{"compound": "YZrGa", "space_group": "I4/mmm", "system": "(001) surface", "method": "the study of adsorption in the RPA (on RPBE's orbitals and structures)", "RPA site-preference energy of CO (top minus best other site) [eV]": 0.60}
{"compound": "C11b HfPd2", "system": "(110) face", "method": "the study of adsorption in the RPA (on RPBE's orbitals and structures)", "RPA site-preference energy of CO (top minus best other site) [eV]": 0.26}
{"compound": "Sc2Mo2C3", "space_group": "C2/m", "system": "(31-1) face", "method": "the study of adsorption in the RPA (on RPBE's orbitals and structures)", "RPA site-preference energy of CO (top minus best other site) [eV]": 0.00}
{"compound": "TaNiB2", "space_group": "Pnma", "system": "(001) face", "method": "the study of adsorption in the RPA (on RPBE's orbitals and structures)", "RPA site-preference energy of CO (top minus best other site) [eV]": -0.10}
{"compound": "ZrVGe", "space_group": "P4/nmm", "system": "(001) face, sites: 2", "method": "the study of adsorption in the RPA (on RPBE's orbitals and structures)", "RPA site-preference energy of CO (top minus best other site) [eV]": 0.60}
{"compound": "WRu3", "space_group": "P63/mmc", "system": "(0001) face, sites: 2", "method": "the study of adsorption in the RPA (on RPBE's orbitals and structures)", "RPA site-preference energy of CO (top minus best other site) [eV]": -0.03}
{"compound": "ZrBeSi", "space_group": "P63/mmc", "system": "(11-20) face", "method": "the study of adsorption in the RPA (on RPBE's orbitals and structures)", "RPA site-preference energy of CO (top minus best other site) [eV]": 0.05}
{"compound": "Cu3Au-type ZrIr3", "system": "(111) face", "method": "the study of adsorption in the RPA (on RPBE's orbitals and structures)", "RPA site-preference energy of CO (top minus best other site) [eV]": 0.00}
{"compound": "Ce2Ni3Ru3B4", "space_group": "P2/m", "system": "(001) face", "method": "the study of adsorption in the RPA (on RPBE's orbitals and structures)", "RPA site-preference energy of CO (top minus best other site) [eV]": -0.01}
{"compound": "NbNi4", "space_group": "Imma", "system": "(001) face", "method": "the study of adsorption in the RPA (on RPBE's orbitals and structures)", "RPA site-preference energy of CO (top minus best other site) [eV]": -0.04}
{"compound": "Ta2GeC", "space_group": "P63/mmc", "system": "(0001) surface", "method": "the study of adsorption in the RPA (on RPBE's orbitals and structures)", "RPA site-preference energy of CO (top minus best other site) [eV]": 0.33}
{"compound": "ScIr2In", "space_group": "P4/mmm", "system": "(111) face", "method": "the study of adsorption in the RPA (on RPBE's orbitals and structures)", "RPA site-preference energy of CO (top minus best other site) [eV]": -0.34}
{"compound": "Ru2Be2Ga", "space_group": "I4/mmm", "system": "(001) face, sites: 2", "method": "the study of adsorption in the RPA (on RPBE's orbitals and structures)", "RPA site-preference energy of CO (top minus best other site) [eV]": -0.38}
{"compound": "γ-titanium monoaluminide", "space_group": "P4/mmm", "system": "(101) face", "method": "the study of adsorption in the RPA (on RPBE's orbitals and structures)", "RPA site-preference energy of CO (top minus best other site) [eV]": 0.20}
{"compound": "Nb6Zn7", "space_group": "R-3m", "system": "(0001) face", "method": "the study of adsorption in the RPA (on RPBE's orbitals and structures)", "RPA site-preference energy of CO (top minus best other site) [eV]": 0.55}
{"compound": "AlTiN2", "space_group": "P4/mmm", "system": "(001) face", "method": "the study of adsorption in the RPA (on RPBE's orbitals and structures)", "RPA site-preference energy of CO (top minus best other site) [eV]": -0.05}
{"compound": "RuRh4", "space_group": "R-3m", "system": "(0001) face, sites: 2", "method": "the study of adsorption in the RPA (on RPBE's orbitals and structures)", "RPA site-preference energy of CO (top minus best other site) [eV]": -0.20}
{"compound": "MnGaSi", "space_group": "I4/mmm", "system": "(001) face", "method": "the study of adsorption in the RPA (on RPBE's orbitals and structures)", "RPA site-preference energy of CO (top minus best other site) [eV]": 0.06}
{"compound": "L12 LuAl3", "space_group": "Pm-3m", "system": "(111) surface", "method": "the study of adsorption in the RPA (on RPBE's orbitals and structures)", "RPA site-preference energy of CO (top minus best other site) [eV]": -0.51}
{"compound": "PaSc3Ru3", "space_group": "R3m", "system": "(10-11) face", "method": "the study of adsorption in the RPA (on RPBE's orbitals and structures)", "RPA site-preference energy of CO (top minus best other site) [eV]": 0.05}
{"compound": "gamma′-Pt3Al", "system": "(111) face", "method": "the study of adsorption in the RPA (on RPBE's orbitals and structures)", "RPA site-preference energy of CO (top minus best other site) [eV]": -0.03, "ΔE_RPA (top − best non-top site) for H adsorption [eV]": 0.18}
{"compound": "Zr2V3Si4", "space_group": "P21/c", "system": "(100) face", "method": "the study of adsorption in the RPA (on RPBE's orbitals and structures)", "RPA site-preference energy of CO (top minus best other site) [eV]": 0.55}
{"compound": "HfMoZn4", "space_group": "F-43m", "system": "(111) face", "method": "the study of adsorption in the RPA (on RPBE's orbitals and structures)", "RPA site-preference energy of CO (top minus best other site) [eV]": 0.50}
{"compound": "Pd5AuIn3", "space_group": "P63/mcm", "system": "(10-10) face", "method": "the study of adsorption in the RPA (on RPBE's orbitals and structures)", "RPA site-preference energy of CO (top minus best other site) [eV]": 0.15, "ΔE_RPA (top − best non-top site) for H adsorption [eV]": 0.68}
{"compound": "Ag2Au2Zn", "space_group": "C2/c", "system": "(20-1) surface", "method": "the study of adsorption in the RPA (on RPBE's orbitals and structures)", "RPA site-preference energy of CO (top minus best other site) [eV]": -0.37}
{"compound": "Ti4CN3", "space_group": "R-3m", "system": "(0001) surface", "method": "the study of adsorption in the RPA (on RPBE's orbitals and structures)", "RPA site-preference energy of CO (top minus best other site) [eV]": 0.70}
{"compound": "TaCoNi2", "space_group": "Amm2", "system": "(100) face", "method": "the study of adsorption in the RPA (on RPBE's orbitals and structures)", "RPA site-preference energy of CO (top minus best other site) [eV]": -0.09}
{"compound": "Ni5Ge3", "space_group": "C2/c", "system": "(001) surface, sites: 2", "method": "the study of adsorption in the RPA (on RPBE's orbitals and structures)", "RPA site-preference energy of CO (top minus best other site) [eV]": -0.05}
{"compound": "Ir3Ge", "space_group": "I4/mcm", "system": "(101) face", "method": "the study of adsorption in the RPA (on RPBE's orbitals and structures)", "RPA site-preference energy of CO (top minus best other site) [eV]": -0.50}
{"compound": "CaPt3As", "space_group": "P4/nmm", "system": "(100) surface", "method": "the study of adsorption in the RPA (on RPBE's orbitals and structures)", "RPA site-preference energy of CO (top minus best other site) [eV]": 0.12}
{"compound": "L12 LaPd3", "system": "(111) face", "method": "the study of adsorption in the RPA (on RPBE's orbitals and structures)", "RPA site-preference energy of CO (top minus best other site) [eV]": 0.13}
{"compound": "Mo3Rh4", "space_group": "Cmcm", "system": "(010) face, sites: 2", "method": "the study of adsorption in the RPA (on RPBE's orbitals and structures)", "RPA site-preference energy of CO (top minus best other site) [eV]": 0.01}